Calculated properties

[band alignment in G0W0 (on r2SCAN's bands)] Ga2GeO5 (P-1), (010) surface (remark: about 0.6 eV less on a face of like energy): G0W0 electron affinity of the most stable surface = 4.20 eV
[band alignment in G0W0 (on r2SCAN's bands)] RbAlO2 (Fd-3m), (111) surface (remark: from the mean of two faces 0.8 eV apart; the crystal distorts in a learned potential): G0W0 electron affinity of the most stable surface = 0.03 eV
[G0W0@r2SCAN, with the vacuum from r2SCAN] (011) triclinic Cd2P2O7 surface (P-1, #2): G0W0 electron affinity of the most stable surface = 3.61 eV, IP (G0W0, most stable surface) = 9.38 eV
[G0W0@r2SCAN, with the vacuum from r2SCAN] (011) monoclinic Y7ScO12 surface (C2/c, #15): G0W0 electron affinity of the most stable surface = 1.34 eV, IP (G0W0, most stable surface) = 7.45 eV
[G0W0@r2SCAN, with the vacuum from r2SCAN] (001) monoclinic AlNbO4 surface (C2/m, #12): G0W0 electron affinity of the most stable surface = 2.90 eV, IP (G0W0, most stable surface) = 8.83 eV
[G0W0@r2SCAN, with the vacuum from r2SCAN] (001) orthorhombic RaSiO3 surface (P2_12_12_1, #19): G0W0 electron affinity of the most stable surface = 0.13 eV, IP (G0W0, most stable surface) = 7.05 eV
[G0W0@r2SCAN, with the vacuum from r2SCAN] (110) orthorhombic ordered Sc0.5Ga0.5N surface (Pmc2_1, #26): G0W0 electron affinity of the most stable surface = 1.86 eV, IP (G0W0, most stable surface) = 5.60 eV
[G0W0@r2SCAN, with the vacuum from r2SCAN] (0001) rhombohedral Ba3V2O8 surface (R-3m, #166): G0W0 electron affinity of the most stable surface = -0.28 eV, IP (G0W0, most stable surface) = 5.87 eV
[G0W0@r2SCAN, with the vacuum from r2SCAN] (101) calcium ferrite-type CaAl2O4 surface (remark: about 3.9 eV less on a face of like energy): G0W0 electron affinity of the most stable surface = 1.14 eV, IP (G0W0, most stable surface) = 9.49 eV
[G0W0@r2SCAN, with the vacuum from r2SCAN] MgGa2GeN4 (I-42m), (110) surface (remark: from the mean of two faces 0.9 eV apart): G0W0 electron affinity of the most stable surface = 3.24 eV, IP (G0W0, most stable surface) = 7.03 eV
[G0W0@r2SCAN, with the vacuum from r2SCAN] (10-1) monoclinic Mg5CdO6 surface (C2/m, #12): G0W0 electron affinity of the most stable surface = 0.79 eV, IP (G0W0, most stable surface) = 6.46 eV
[G0W0@r2SCAN, with the vacuum from r2SCAN] (21-34) rhombohedral ordered In1.5Al0.5O3 surface (R-3, #148): G0W0 electron affinity of the most stable surface = 3.79 eV, IP (G0W0, most stable surface) = 7.60 eV
[band alignment in G0W0 (on r2SCAN's bands)] scheelite-type BaWO4 (I41/a), (001) surface: G0W0 electron affinity of the most stable surface = 1.31 eV
[G0W0@r2SCAN, with the vacuum from r2SCAN] (110) orthorhombic SrSi6N8 surface (Imm2, #44): G0W0 electron affinity of the most stable surface = 0.52 eV, IP (G0W0, most stable surface) = 5.76 eV
[G0W0@r2SCAN, with the vacuum from r2SCAN] BaSiO3 (P21/c), (100) surface (remark: about 1.4 eV less on a face of like energy): G0W0 electron affinity of the most stable surface = 0.63 eV, IP (G0W0, most stable surface) = 8.27 eV
[G0W0@r2SCAN, with the vacuum from r2SCAN] (011) orthorhombic Dy3TaO7 surface (C222_1, #20) (remark: 4f levels left out): G0W0 electron affinity of the most stable surface = 1.94 eV, IP (G0W0, most stable surface) = 7.67 eV
[G0W0@r2SCAN, with the vacuum from r2SCAN] (001) CaFe2O4-type SrIn2O4 surface: G0W0 electron affinity of the most stable surface = 3.27 eV, IP (G0W0, most stable surface) = 7.13 eV
[G0W0@r2SCAN, with the vacuum from r2SCAN] CaMgGeO4 (Pnma), (100) surface: G0W0 electron affinity of the most stable surface = -0.86 eV, IP (G0W0, most stable surface) = 5.92 eV
[band alignment in G0W0 (on r2SCAN's bands)] (110) tetragonal Al2SiTe surface (I-42d, #122) (remark: about 0.6 eV less on a face of like energy): G0W0 electron affinity of the most stable surface = 4.00 eV
[band alignment in G0W0 (on r2SCAN's bands)] (11-20) LN-type ZnSnO3 surface: G0W0 electron affinity of the most stable surface = 5.50 eV
[G0W0@r2SCAN, with the vacuum from r2SCAN] (110) pyrochlore Tm2Ti2O7 surface (remark: 4f levels left out): G0W0 electron affinity of the most stable surface = 2.60 eV, IP (G0W0, most stable surface) = 7.28 eV
[G0W0@r2SCAN, with the vacuum from r2SCAN] (011) monoclinic SrCa3Mg4Si8O24 surface (P2, #3): G0W0 electron affinity of the most stable surface = 1.08 eV, IP (G0W0, most stable surface) = 9.55 eV